{"formula": "Si-Si bond of Si(OH)-Si at a corner of an H-terminated ten-atom silicon cluster (a (111) surface model), oxidized by H₂O₂ in the presence of NH₃ in water", "case": "nonconcerted oxidation, 3 additional explicit H₂O, 1 M preformed etchant complex", "xc": "PBE0-D3(BJ)/SMD//B3LYP-D4", "remark": "this method missed its lab check; no saddle was found, so a constrained structure stands in for it; in ωB97M-V/SMD it lies below a neighboring minimum, so is no barrier from that side", "Gibbs free energy of TS2 (Si–Si bond cleavage) relative to the separated reactants at 25 °C [kJ/mol]": 61.1}
{"formula": "cleavage of the Y–O bond by aqueous HF₂⁻ in the YF₂(H₂O)-OY(OH)₂(H₂O) cluster model of Y₂O₃", "case": "3 additional explicit water molecules, 1 M etchant, pathway in which the metal first binds the incoming group", "xc": "r²SCAN-D4/SMD//B3LYP-D4", "remark": "this method missed its lab check; includes the metal's uptake of water; the metal may hold too few waters; forms with a further bridge, which can be much lower, were left out", "Gibbs free energy of TS2 (Y–F bond formation) relative to the separated reactants at 25 °C [kJ/mol]": -105.2}
{"formula": "aqueous cleavage of the Si-O bond of Si(OH)2F-OH by F⁻ with NH4⁺", "case": "associative reaction path, 1 M etchant as a preformed complex, 3 added explicit waters", "xc": "PBE0-D3(BJ)/SMD//B3LYP-D4", "remark": "this method missed its lab check; in ωB97M-V/SMD it lies below a neighboring minimum, so is no barrier from that side", "ΔG(TS2, 2 H transfers) vs. separated reactants at 25 °C [kJ/mol]": 35.3}
{"formula": "the aqueous cleavage of the Hf-O bond of HfF3-OSi(OH)3 (a cluster model of a silicate of Hf) by HCl", "case": "3 further explicit waters, etchant at 1 mol/L, its parts already together, a path on which the metal first binds the new group", "xc": "LC-ωPBE-D3(BJ)/SMD//B3LYP-D4", "remark": "this method missed its lab check; in ωB97M-V/SMD it lies below a neighboring minimum, so is no barrier from that side; includes the metal's uptake of water; the metal may hold too few waters; forms with a further bridge, which can be much lower, were left out", "TS2 free energy referenced to the free reactants (H-transfer step, T = 25 °C) [kJ/mol]": -71.8}
{"formula": "Si–Cl bond scission by HF₂⁻(aq) in the Si(SiH₃)₃–Cl cluster representing a halogen-etched Si surface", "case": "no extra explicit waters, [etchant] = 1 mol/L, by an associative mechanism", "xc": "ωB97M-V/SMD//B3LYP-D4", "remark": "this method missed its lab check; no saddle was found, so a constrained structure stands in for it; with so few waters the separated reactants lie too high, so the etchant seems too reactive", "Gibbs free energy change ΔG on going from the separated reactants to the second TS (Si–Cl scission) at 25 °C [kJ/mol]": -22.1}
{"formula": "NH₃-assisted hydrolysis of the Si–O bond in Si(OH)₃-OH in water", "case": "microsolvated by 3 extra waters, 1 mol/L etchant, associative route", "xc": "LC-ωPBE-D3(BJ)/SMD//B3LYP-D4", "remark": "this method missed its lab check; in ωB97M-V/SMD it lies below a neighboring minimum, so is no barrier from that side", "TS2 free energy referenced to the free reactants (H-transfer step, T = 25 °C) [kJ/mol]": 49.7, "TS3 free energy referenced to the free reactants (H transfer, 25 °C) [kJ/mol]": 49.9}
{"formula": "cleavage of the Si–Ge bond by aqueous OH⁻ in the Si(GeH₃)(OH)₂-GeH₃ cluster model of SiGe", "case": "no extra explicit waters, [etchant] = 1 mol/L, by an associative mechanism", "xc": "DLPNO-CCSD(T)/CBS//B3LYP-D4 plus ωB97M-V/SMD solvation", "remark": "this method missed its lab check; in ωB97M-V/SMD it lies below a neighboring minimum, so is no barrier from that side; with so few waters the separated reactants lie too high, so the etchant seems too reactive", "Gibbs free energy change ΔG on going from the separated reactants to the second TS (Si–Ge scission) at 25 °C [kJ/mol]": -54.7}
{"formula": "the aqueous oxidation of the Ge-Si bond of Ge(OH)F2-SiH3 (a cluster model of SiGe) by H2O2", "case": "3 further explicit waters, etchant at 1 mol/L, multistep oxidation", "xc": "LC-ωPBE-D3(BJ)/SMD//B3LYP-D4", "remark": "this method missed its lab check; in ωB97M-V/SMD it lies below a neighboring minimum, so is no barrier from that side", "TS2 free energy referenced to the free reactants (H-transfer step, T = 25 °C) [kJ/mol]": -4.6}
{"formula": "aqueous-phase Si–O bond scission by HF + H₃O⁺ in the SiO₂ model cluster Si(OH)₃-OSi(OH)₂F", "case": "associative reaction path, 1 M etchant as a preformed complex, 3 added explicit waters", "xc": "ωB97M-V/C-PCM//B3LYP-D4", "remark": "this method missed its lab check; in ωB97M-V/SMD it lies below a neighboring minimum, so is no barrier from that side", "TS2 free energy referenced to the free reactants (H-transfer step, T = 25 °C) [kJ/mol]": 48.9, "Gibbs free energy of TS3 (Si-O bond cleavage and H transfer) relative to the separated reactants at 25 °C [kJ/mol]": 44.4}
{"formula": "breaking by F⁻ in the presence of NH₄⁺, in water, of the Si-Si bond of an edge SiF₂-Si on a ten-atom silicon cage capped with H (a (100)-face cluster model of silicon)", "case": "associative reaction path, 1 M etchant as a preformed complex, 3 added explicit waters", "xc": "ωB97M-V/C-PCM//B3LYP-D4", "remark": "this method missed its lab check; no saddle was found, so a constrained structure stands in for it; in ωB97M-V/SMD it lies below a neighboring minimum, so is no barrier from that side", "Gibbs free energy of TS2 (Si–Si bond cleavage) relative to the separated reactants at 25 °C [kJ/mol]": 30.6}
{"formula": "Si–N bond cleavage by aqueous OH⁻ in the silicon nitride cluster model Si(OH)₃-NHSiF₃", "case": "microsolvated by 3 extra waters, 1 mol/L etchant, associative route", "xc": "ωB97M-V/SMD//B3LYP-D4", "remark": "this method missed its lab check; no saddle was found, so a constrained structure stands in for it", "Gibbs free energy change ΔG on going from the separated reactants to the second TS (Si–N scission) at 25 °C [kJ/mol]": 34.6}
{"formula": "aqueous cleavage of the Si-O bond of Si(OH)F2-OH by F⁻ with NH4⁺", "case": "associative reaction path, 1 M etchant as a preformed complex, 3 added explicit waters", "xc": "r²SCAN-D4/SMD//B3LYP-D4", "remark": "this method missed its lab check; in ωB97M-V/SMD it lies below a neighboring minimum, so is no barrier from that side", "ΔG(TS2, 2 H transfers) vs. separated reactants at 25 °C [kJ/mol]": 16.2}
{"formula": "water-induced Si–O bond scission in aqueous Si(OSiH₃)(OH)₂-OH (a molecular model of SiO₂)", "case": "associative route in pure H₂O, 3 explicit waters in addition to the reactants", "xc": "ωB97M-V/C-PCM//B3LYP-D4", "remark": "this method missed its lab check; in ωB97M-V/SMD it lies below a neighboring minimum, so is no barrier from that side", "ΔG(TS2, 2 H transfers) vs. separated reactants at 25 °C [kJ/mol]": 89.1, "relative free energy of TS3 (2 H transfers, 25 °C, isolated reactants = 0) [kJ/mol]": 89.8}
{"formula": "aqueous-phase scission of the silicon–oxygen bond in Si(OH)₂F-OSi(OH)₃ (a molecular model for SiO₂) by HF", "case": "etchant 1 mol dm⁻³, 1 additional explicit solvent water, associative mechanism", "xc": "r²SCAN-D4/SMD//B3LYP-D4", "remark": "this method missed its lab check; in ωB97M-V/SMD it lies below a neighboring minimum, so is no barrier from that side", "TS2 free energy referenced to the free reactants (H-transfer step, T = 25 °C) [kJ/mol]": 15.7}
{"formula": "aqueous-phase scission of the silicon–oxygen bond in SiF₃-OSiH₃ (a molecular model for SiO₂) by H₃PO₄", "case": "no extra explicit waters, [etchant] = 1 mol/L, by an associative mechanism", "xc": "ωB97M-V/C-PCM//B3LYP-D4", "remark": "this method missed its lab check; in ωB97M-V/SMD it lies below a neighboring minimum, so is no barrier from that side", "TS2 free energy referenced to the free reactants (H-transfer step, T = 25 °C) [kJ/mol]": 45.7}
{"formula": "aqueous-phase Ge–Si bond scission by HF + H₃O⁺ in the SiGe model cluster GeH₂(SiH₃)-SiH₃", "case": "+3 explicit H2O, [etchant] = 1 mol/L, preassociated, dissociative", "xc": "PBE0-D3(BJ)/SMD//B3LYP-D4", "remark": "this method missed its lab check; no saddle was found, so a constrained structure stands in for it", "G_rel of TS2 (Ge–F forming, 2 × H transfer, 25 °C, zero at isolated reactants) [kJ/mol]": 159.4}